[r2SCAN+rVV10] short-circuited RhAl(001)/Zn0.67Mg0.33O(0001)/RhAl(001) capacitor with a wurtzite film and Al-terminated electrodes, 8 cation planes thick, ordered alloy with zigzag chains of the rarer cation, CsCl-type RhAl strained to fit the film, single domain, at the interface that the polarization points away from (remark: not checked against measurements; the electrode is strained by up to 5.8%; an interface reacted): areal density of contacts from the film's O to the electrode's Al = 11.0 per nm², shortest length of contacts from the film's O to the electrode's Al = 1.78 Å, mean length of contacts from the film's O to the electrode's Al = 1.80 Å, areal density of contacts from the film's Zn to the electrode's Al = 1.2 per nm², shortest length of contacts from the film's Zn to the electrode's Al = 2.54 Å, mean length of contacts from the film's Zn to the electrode's Al = 2.54 Å